{"compound": "MnCo2Pt8", "space_group": "C2/m", "method": "r²SCAN", "electronic density of states near the Fermi level (within about 0.4 eV) [states/eV per atom]": 0.795, "DOS spin polarization near E_F [%]": -17.43, "largest on-site spin moment [Bohr magnetons]": 3.978}
{"compound": "Mn4Co3Fe", "space_group": "P4/mmm", "method": "MEAM (force field)", "C44 [GPa]": 93.48, "Poisson's ratio (Voigt–Reuss–Hill average)": 0.391, "polycrystalline longitudinal elastic wave velocity v_l [km/s]": 5.261, "aggregate shear-wave velocity V_S [km/s]": 2.230, "Debye temperature (elastic) [K]": 332.3}